r²SCAN gives Ge at a substitutional site next to interstitial N (Ge_Si–N_i) in diamond cubic Si (net charge -1 e) (remark: such values missed their lab check; one k-point can split like atoms by about 0.3 eV; the frozen core may make Si's shifts 10 to 20% too large) an initial-state Si 2p BE shift vs. pristine bulk (one atom, 5.0 Å from defect center) of -0.25 eV, an initial-state Si 2p BE shift vs. pristine bulk (one atom, 5.1 Å from defect center) of -0.23 eV and an initial-state Si 2p BE shift vs. pristine bulk (one atom, 6.3 Å from defect center) of -0.44 eV.
r²SCAN gives an O vacancy defect (Vac_O) in alpha-quartz O2Si (net charge +2 e) (remark: such values missed their lab check; the frozen core may make Si's shifts 10 to 20% too large) an initial-state Si 2p BE shift vs. pristine bulk (one atom, 1.5 Å from defect center) of 2.38 eV, an initial-state Si 2p BE shift vs. pristine bulk (one atom, 3.1 Å from defect center) of 1.43 eV, an initial-state Si 2p BE shift vs. pristine bulk (one atom at 3.2 Å from the defect center, lower-valued of 2 distinct environments there) of 1.36 eV, an initial-state Si 2p core-level binding energy shift relative to the pristine crystal for an atom 3.2 Å from the defect center (higher value of 2 inequivalent site types at that distance) of 1.49 eV, an initial-state Si 2p BE shift vs. pristine bulk (one atom, 3.6 Å from defect center) of 3.05 eV and a Si 2p core-electron binding energy shift ΔCEBE referenced to defect-free bulk (initial-state model, mean of 2 atoms at a distance of 4.4 Å from the defect centre) of 2.23 eV.
r²SCAN gives an oxygen divacancy (Vac_O–Vac_O) in sinoite (N2OSi2) (net charge 0 e) (remark: such values missed their lab check; the frozen core may make Si's shifts 10 to 20% too large) a Si 2p core-electron binding energy shift ΔCEBE referenced to defect-free bulk (initial-state model, mean of 2 atoms at a distance of 1.8 Å from the defect centre) of 0.04 eV, a Si 2p core-electron binding energy shift ΔCEBE referenced to defect-free bulk (initial-state model, mean of 2 atoms at a distance of 2.1 Å from the defect centre) of 0.03 eV, an initial-state Si 2p BE shift vs. pristine bulk (one atom, 3.5 Å from defect center) of 0.14 eV, an initial-state Si 2p BE shift vs. pristine bulk (one atom, 3.7 Å from defect center) of 0.15 eV and a Si 2p core-electron binding energy shift ΔCEBE referenced to defect-free bulk (initial-state model, mean of 2 atoms at a distance of 3.8 Å from the defect centre) of -0.04 eV.
r²SCAN predicts that interstitial N in 4H-SiC [P63mc] (4H polytype, charge -1) (remark: such values missed their lab check; the frozen core may make Si's shifts 10 to 20% too large) has an initial-state Si 2p BE shift vs. pristine bulk (one atom, 3.3 Å from defect center) of -0.21 eV and an initial-state Si 2p BE shift vs. pristine bulk (one atom, 3.6 Å from defect center) of -0.62 eV.
r²SCAN predicts that O on N's site next to Si on N's site in beta-Si3N4 [P63/m] (charge -2, on the N site with 3 Si at 1.73 to 1.74 Å) (remark: such values missed their lab check; the frozen core may make Si's shifts 10 to 20% too large) has an initial-state Si 2p BE shift vs. pristine bulk (one atom, 3.3 Å from defect center) of -0.68 eV and an initial-state Si 2p BE shift vs. pristine bulk (one atom, 3.5 Å from defect center) of -1.09 eV.
r²SCAN gives a substitutional Ga impurity at the Si site (Ga_Si) in zinc-blende GeSi (ordered alloy phase, net charge -1) (remark: such values missed their lab check; one k-point can split like atoms by about 0.3 eV; the frozen core may make Si's shifts 10 to 20% too large) a Si 2p core-electron binding energy shift ΔCEBE referenced to defect-free bulk (initial-state model, mean of 11 atoms at a distance of 3.9 Å from the defect centre) of -0.30 eV.